DFT results

With OFR2, we obtain for ordered ZnZr₀.₅Ti₀.₅SnO₅ [#8] (remark: doubtful: it includes the strain energy of another functional's geometry) an energy of mixing from Zn2ZrTi3O10 and Zn2ZrSn3O10 in the Cm structure of 17.53 meV/atom.